First-principles data

Task: estimate the r2SCAN result for an ordered alloy with B substituting for 1 of 2 Al atoms in AlN (space group P63mc) (AlBN2 on the wurtzite lattice, uncharged Cm cell, B segregated into entire (0001) planes) (remark: B has broken a bond, so the cell is no longer wurtzite; good to about 1 Å³).
Answer: volume change per B atom (from the pure host) -5.7 Å³